| Crystal | Space group | System | Functional | Remark | Result |
|---|---|---|---|---|---|
| BiNbSe4 | Cmmm | - | PET-MAD-S 1.6 (machine-learned potential) | without LO-TO splitting | top zone-centre optical mode 221 cm^-1 |
| Ti-Nb-Co-Al compound Ti2NbCo4Al5 | Pm | -2.25% biaxial strain in the (100) plane | MACE-MPA-0 (machine-learned potential) | - | V/N 13.4 Å³/atom |
| CrPSe4 | - | nanosheet, +3% biaxial strain in its plane | DFT (PBEsol) | - | magnetic moment 0.50 μB/atom |
| CdMnSeTe | Cm | -1.5% uniaxial strain along [100] | DFT (PBEsol) | - | lattice parameter a 7.285 Å; unit-cell parameter b 4.377 Å; unit-cell parameter c 7.516 Å; crystal density 5.454 g/cm3; average nearest-neighbor distance 2.552 Å; minimum first-shell distance around Cd 2.635 Å |